{"formula": "AgZn2GaSe4", "sg": "I-42m", "xc": "Hartree-Fock", "remark": "without LO-TO splitting", "highest-frequency Γ mode without LO–TO splitting [cm-1]": 252}
{"formula": "CdHgZn2Se4", "sg": "Cm", "xc": "DFT-r2SCAN", "remark": "without LO-TO splitting", "highest-frequency Γ mode without LO–TO splitting [cm-1]": 207}